First-principles data

## KAuO (I4/mmm, tetragonal)
rev-vdW-DF2 results
ρ: 6.44 g/cm^3
E_hull (compound itself excluded from the hull): -35 meV/atom

## Tl2Ba3O5Br2 (I4/mmm, tetragonal)
DFT (r2SCAN) results
ρ: 6.95 g/cm^3
E_hull (compound itself excluded from the hull): 16 meV/atom
cohesive energy: 4.23 eV per atom

## Nb3Pd (Cmmm, orthorhombic)
DFT (r2SCAN) results
ρ: 9.35 g/cm^3
cohesive energy: 6.02 eV per atom
density of states at the Fermi level: 0.799 per eV per atom

## PH3S (P-1, triclinic)
r²SCAN+D4 results
ρ: 1.49 g/cm^3

## CsK2As (Fm-3m, cubic)
r²SCAN+rVV10 results
ρ: 3.47 g/cm^3
cohesive energy: 1.90 eV per atom

## Sr2MnSF4 (P6_3/mmc, hexagonal)
r²SCAN+U results
ρ: 3.98 g/cm^3
E_hull (compound itself excluded from the hull): 34 meV/atom

## Cs2Hg3Te2Se2 (Iba2, orthorhombic)
DFT-PBE results
ρ: 6.19 g/cm^3
E_hull (compound itself excluded from the hull): -2 meV/atom
cohesive energy: 1.91 eV per atom

## GeS2 (germanium disulphide) (I-42d, tetragonal)
DFT-PBE results
ρ: 2.96 g/cm^3
E_hull (compound itself excluded from the hull): 23 meV/atom
cohesive energy: 3.60 eV per atom
lab value: GeS2 (phase not stated): density = 2.94 g/cm³ (287 K), cohesive energy = 3.63 eV per atom (heats of formation)